DFT results

The silicon vacancy (V_Si) in HfSiO4 (space group I41/amd) (charge -2, spin 1, about C2 symmetry, nucleus: Si with 4 O at 1.62 to 1.63 Å, 3.4 Å from the atom with the most spin, mean of 2 alike) was studied in HSE06 (remark: this charge is never the stable one; the isotropic part lacks core polarization), where its Si-29 contact hyperfine constant equals 0.18 MHz and its silicon-29 dipolar hyperfine coupling constant (A∥ − A_iso)/2 equals -0.25 MHz.
a single Mo adatom on Ru-substituted Co(0001) (Ru in 1/4 of the top layer) was studied in RPBE (remark: the same calculation in r2SCAN+rVV10 missed its lab check on metal adatoms; the added element's arrangement is assumed), where its Eb of the adatom relative to the free atom (negative = bound) equals -3.942 eV.
a polar orthorhombic Hf0.5Zr0.5O2(001) thin film (space group Pca2_1) with silicon-terminated CoSi2(001) top and bottom electrodes shorted together (6 cation planes thick, ordered alloy, fluorite-type CoSi2 strained to fit the film, abrupt single-domain model, polarization counted from cubic fluorite, at the interface that the polarization points toward) was studied in r²SCAN+rVV10 (remark: not checked against measurements; the electrode is strained by up to 5.1%), where its interface distance d from the film's terminal cations to the electrode's first atomic layer equals 2.31 angstrom, its buckling of the first electrode layer equals 0.07 angstrom, its QTAIM charge per unit area on the closer half of the electrode equals 1.60 e/nm², its average net charge on the film's outermost oxygen atoms from Bader analysis equals -1.49 e and its max. height of film O above the film's terminating cation layer equals 0.62 angstrom.
amorphous gallium-zinc oxide with a cation ratio of Ga:Zn = 1:2 was studied in DD-PBE0 (remark: a learned potential made the glass; larger cells give narrower gaps), where its calculated band gap with tail states equals 3.98 eV.